DFT results

Calculations on an O atom (bonded to 3 In; 2.13 Å from the defect) at interstitial H (charge +1; as a hydroxyl; nearest metals In at 2.5 Å, In at 2.5 Å, In at 2.6 Å, In at 3.1 Å and Ga at 3.3 Å) in In-Ga-Zn oxide (amorphous, 3:2:1 metal atomic ratio) with r2SCAN meta-GGA (remark: not checked against measurements; a learned potential made the glass; without the cell's charged background, about 0.2 eV higher per unit of positive charge; with the core hole its sign may differ) yield an initial-state O 1s binding-energy shift (relative to its element's mean in the defect-free film) of -0.33 eV and an initial-state O 1s binding-energy shift (relative to the same atom without the defect) of 0.07 eV.

Calculations on an O atom (bonded to 3 In; 3.68 Å from the defect) at an O vacancy (charge 0; the missing O was bonded to 2 In, 1 Ga and 1 Zn; nearest metals In at 1.4 Å, Ga at 1.7 Å, In at 2.5 Å, Zn at 2.6 Å and In at 3.5 Å) in amorphous In-Ga-Zn oxide (In:Ga:Zn = 10:1:1) with r2SCAN meta-GGA (remark: not checked against measurements; a learned potential made the glass; with the core hole its sign may differ) yield an initial-state O 1s binding-energy shift (relative to its element's mean in the defect-free film) of -0.22 eV and an initial-state O 1s binding-energy shift (relative to the same atom without the defect) of -0.18 eV.

Calculations on an O atom (bonded to 2 In, 1 Ga and 1 Zn; 2.82 Å from the defect) at an O vacancy (charge 0; the missing O was bonded to 1 Ga and 3 Zn; nearest metals Zn at 1.2 Å, Ga at 1.9 Å, Zn at 2.3 Å, Zn at 2.6 Å and Zn at 3.6 Å) in amorphous In-Ga-Zn oxide (In:Ga:Zn = 2:1:2) with r2SCAN meta-GGA (remark: not checked against measurements; a learned potential made the glass; with the core hole its sign may differ) yield an initial-state O 1s binding-energy shift (relative to its element's mean in the defect-free film) of -0.24 eV and an initial-state O 1s binding-energy shift (relative to the same atom without the defect) of 0.39 eV.

Calculations on an O atom (bonded to 3 Ga; 3.63 Å from the defect) at interstitial H (charge +1; as a hydroxyl; nearest metals Ga at 2.5 Å, Ga at 2.6 Å, Ga at 3.1 Å, Ga at 3.4 Å and Ga at 3.5 Å) in amorphous Ga-Zn oxide (Ga:Zn = 5:1) with r2SCAN meta-GGA (remark: not checked against measurements; a learned potential made the glass; without the cell's charged background, about 0.2 eV higher per unit of positive charge; with the core hole its sign may differ) yield an initial-state O 1s binding-energy shift (relative to its element's mean in the defect-free film) of 0.48 eV and an initial-state O 1s binding-energy shift (relative to the same atom without the defect) of 0.09 eV.

Calculations on an O atom (bonded to 2 Ga and 1 Zn; to 2 Ga and 2 Zn without the defect; 2.98 Å from the defect) at interstitial H (charge -1; as H on metal; nearest metals Zn at 1.6 Å, Zn at 1.8 Å, Zn at 2.9 Å, In at 3.3 Å and Ga at 3.5 Å) in In-Ga-Zn oxide (amorphous, 1:2:1 metal atomic ratio) with r2SCAN meta-GGA (remark: not checked against measurements; a learned potential made the glass; usually not the lowest form at this charge; includes a lasting rearrangement of the glass; without the cell's charged background, about 0.2 eV higher per unit of positive charge; with the core hole its sign may differ) yield an initial-state O 1s binding-energy shift (relative to its element's mean in the defect-free film) of 0.29 eV and an initial-state O 1s binding-energy shift (relative to the same atom without the defect) of -0.23 eV.

Calculations on an O atom (of a hydroxyl; neighbours Zn at 2.02 Å (which has 5 O), In at 2.17 Å (6 O), Zn at 2.18 Å (5 O); H at 0.981 Å; 0.98 Å from the defect) at interstitial H (charge +1; as a hydroxyl; nearest metals Zn at 2.4 Å, Ga at 2.4 Å, In at 2.4 Å, Zn at 2.6 Å and In at 2.7 Å) in amorphous In-Ga-Zn oxide (In:Ga:Zn = 2:1:3) with r2SCAN meta-GGA (remark: not checked against measurements; a learned potential made the glass; includes a lasting rearrangement of the glass; without the cell's charged background, about 0.2 eV higher per unit of positive charge; with the core hole its sign may differ) yield an initial-state O 1s binding-energy shift (relative to its element's mean in the defect-free film) of 0.60 eV and an initial-state O 1s binding-energy shift (relative to the same atom without the defect) of 0.94 eV.

Calculations on an O atom (bonded to 1 In, 1 Ga and 1 Zn; 2.86 Å from the defect) at an O vacancy holding one H (charge +1; as H on metal; the missing O was bonded to 1 In, 1 Ga and 2 Zn; nearest metals Zn at 1.9 Å, Zn at 2.0 Å, Ga at 2.1 Å, In at 2.4 Å and In at 3.3 Å) in amorphous In-Ga-Zn oxide (In:Ga:Zn = 2:3:1) with r2SCAN meta-GGA (remark: not checked against measurements; a learned potential made the glass; without the cell's charged background, about 0.2 eV higher per unit of positive charge; with the core hole its sign may differ) yield an initial-state O 1s binding-energy shift (relative to its element's mean in the defect-free film) of -0.03 eV and an initial-state O 1s binding-energy shift (relative to the same atom without the defect) of 0.01 eV.

Calculations on an O atom (bonded to 1 Ga and 2 Zn; 3.60 Å from the defect) at an O vacancy (charge +2; the missing O was bonded to 2 Ga and 1 Zn; nearest metals Zn at 2.2 Å, Ga at 2.9 Å, Ga at 3.4 Å, Ga at 3.4 Å and Zn at 3.4 Å) in amorphous oxide of Ga and Zn in the atomic ratio 2:1 with r2SCAN meta-GGA (remark: not checked against measurements; a learned potential made the glass; includes a lasting rearrangement of the glass; without the cell's charged background, about 0.2 eV higher per unit of positive charge; with the core hole its sign may differ) yield an initial-state O 1s binding-energy shift (relative to its element's mean in the defect-free film) of -1.06 eV and an initial-state O 1s binding-energy shift (relative to the same atom without the defect) of 0.32 eV.

With r2SCAN meta-GGA, we obtain for an O atom (bonded to 1 In and 2 Ga; 3.10 Å from the defect) at an O vacancy (charge +2; the missing O was bonded to 3 Ga; nearest metals Ga at 2.2 Å, Ga at 2.2 Å, Ga at 2.8 Å, Ga at 2.9 Å and Ga at 3.5 Å) in amorphous oxide of In and Ga in the atomic ratio 1:1 (remark: not checked against measurements; a learned potential made the glass; without the cell's charged background, about 0.2 eV higher per unit of positive charge; with the core hole its sign may differ) an initial-state O 1s binding-energy shift (relative to its element's mean in the defect-free film) of 0.50 eV and an initial-state O 1s binding-energy shift (relative to the same atom without the defect) of 0.42 eV.

Calculations on an O atom (bonded to 3 Ga; 2.96 Å from the defect) at an O vacancy (charge 0; the missing O was bonded to 3 Ga; nearest metals Ga at 1.4 Å, Ga at 1.8 Å, Ga at 2.2 Å, Ga at 2.8 Å and Ga at 3.0 Å) in amorphous Ga₂O₃ with r2SCAN meta-GGA (remark: not checked against measurements; a learned potential made the glass; with the core hole its sign may differ) yield an initial-state O 1s binding-energy shift (relative to its element's mean in the defect-free film) of 0.07 eV and an initial-state O 1s binding-energy shift (relative to the same atom without the defect) of -0.37 eV.

Calculations on an O atom (bonded to 2 In and 2 Ga; 2.31 Å from the defect) at an O vacancy holding one H (charge -1; as H on metal; the missing O was bonded to 1 In and 2 Ga; nearest metals Ga at 1.7 Å, Ga at 1.9 Å, In at 1.9 Å, In at 3.2 Å and In at 3.3 Å) in amorphous oxide of In and Ga in the atomic ratio 2:1 with r2SCAN meta-GGA (remark: not checked against measurements; a learned potential made the glass; it may ionize in a larger cell; metals trap two of the electrons, and in HSE06 such forms are almost never as stable as charge +1; without the cell's charged background, about 0.2 eV higher per unit of positive charge; with the core hole its sign may differ) yield an initial-state O 1s binding-energy shift (relative to its element's mean in the defect-free film) of 0.53 eV and an initial-state O 1s binding-energy shift (relative to the same atom without the defect) of 0.10 eV.

With r2SCAN meta-GGA, we obtain for an O atom (bonded to 2 In and 2 Zn; 3.36 Å from the defect) at an O vacancy (charge 0; the missing O was bonded to 3 In and 1 Zn; nearest metals Zn at 1.7 Å, In at 2.0 Å, In at 2.2 Å, In at 2.8 Å and Zn at 3.0 Å) in In-Ga-Zn oxide (amorphous, 5:1:3 metal atomic ratio) (remark: not checked against measurements; a learned potential made the glass; it may ionize in a larger cell; with the core hole its sign may differ) an initial-state O 1s binding-energy shift (relative to its element's mean in the defect-free film) of -0.01 eV and an initial-state O 1s binding-energy shift (relative to the same atom without the defect) of -0.09 eV.

Calculations on an O atom (bonded to 1 In and 2 Ga; 2.83 Å from the defect) at interstitial H (charge +1; as a hydroxyl; nearest metals Ga at 2.2 Å, Ga at 2.5 Å, In at 2.6 Å, Ga at 2.8 Å and Ga at 3.0 Å) in amorphous oxide of In and Ga in the atomic ratio 1:5 with r2SCAN meta-GGA (remark: not checked against measurements; a learned potential made the glass; without the cell's charged background, about 0.2 eV higher per unit of positive charge; with the core hole its sign may differ) yield an initial-state O 1s binding-energy shift (relative to its element's mean in the defect-free film) of 0.37 eV and an initial-state O 1s binding-energy shift (relative to the same atom without the defect) of -0.05 eV.

Calculations on an O atom (bonded to 3 Ga; 3.79 Å from the defect) at interstitial H (charge -1; as a hydroxyl; nearest metals Zn at 2.4 Å, Ga at 2.4 Å, Zn at 2.5 Å, Zn at 2.7 Å and Zn at 2.7 Å) in amorphous oxide of Ga and Zn in the atomic ratio 1:5 with r2SCAN meta-GGA (remark: not checked against measurements; a learned potential made the glass; metals trap two of the electrons, and in HSE06 such forms are almost never as stable as charge +1; includes a lasting rearrangement of the glass; without the cell's charged background, about 0.2 eV higher per unit of positive charge; with the core hole its sign may differ) yield an initial-state O 1s binding-energy shift (relative to its element's mean in the defect-free film) of 0.76 eV and an initial-state O 1s binding-energy shift (relative to the same atom without the defect) of -0.10 eV.

Calculations on an O atom (bonded to 2 In, 1 Ga and 1 Zn; 2.79 Å from the defect) at an O vacancy with one H 3.7 Å away (charge -1; as H on metal; the missing O was bonded to 4 In; the metals nearest to the vacant site are Ga at 1.7 Å, In at 1.7 Å, In at 1.8 Å, In at 3.2 Å and Zn at 3.6 Å) in amorphous In-Ga-Zn oxide (In:Ga:Zn = 4:1:1) with r2SCAN meta-GGA (remark: not checked against measurements; a learned potential made the glass; it may ionize in a larger cell; metals trap two of the electrons, and in HSE06 such forms are almost never as stable as charge +1; without the cell's charged background, about 0.2 eV higher per unit of positive charge; with the core hole its sign may differ) yield an initial-state O 1s binding-energy shift (relative to its element's mean in the defect-free film) of 0.05 eV and an initial-state O 1s binding-energy shift (relative to the same atom without the defect) of -0.08 eV.

With r2SCAN meta-GGA, we obtain for an O atom (bonded to 4 In; 3.70 Å from the defect) at an O vacancy holding one H (charge +1; as H on metal; the missing O was bonded to 3 In and 1 Zn; nearest metals In at 2.3 Å, In at 2.4 Å, In at 2.4 Å, Zn at 2.7 Å and In at 2.9 Å) in amorphous oxide of In and Zn in the atomic ratio 2:1 (remark: not checked against measurements; a learned potential made the glass; the structure isn't a minimum in HSE06; includes a lasting rearrangement of the glass; without the cell's charged background, about 0.2 eV higher per unit of positive charge; with the core hole its sign may differ) an initial-state O 1s binding-energy shift (relative to its element's mean in the defect-free film) of 0.30 eV and an initial-state O 1s binding-energy shift (relative to the same atom without the defect) of -0.18 eV.